DFT results

We ran DFT-r2SCAN on Bi3Ba2Rb2 in #199 and found that its atomic volume is 45.8 Å³ per atom.

We ran DFT-r2SCAN on GaNi4Mn2Ge in #12 and found that its atomic volume is 12.0 Å³ per atom.

When SbPCl4F6 in #85 is calculated with r²SCAN+D4, the atomic volume is 19.4 Å³ per atom.

When Al2CuZr in #166 is calculated with DFT-PBEsol, the E_f is -0.47 eV per atom.

We ran DFT-r2SCAN on L12 Ag3Mg and found that its elastic shear modulus is 24 GPa and its Young's modulus is 67 GPa.

When La2CdZrO6 in P21/c is calculated with DFT-HSE06, the calculated energy gap is 5.54 eV.

When TlEuCu2O4 in P2/m is calculated with DFT-r2SCAN, the E_f is -1.39 eV per atom.

We ran r²SCAN+rVV10 on CaBe2B2O6 in #148 and found that its theoretical density is 2.52 g cm⁻³, its decomposition energy ΔEd (compound minus competing phases) is 126 meV per atom and its atomization energy per atom is 6.48 eV per atom.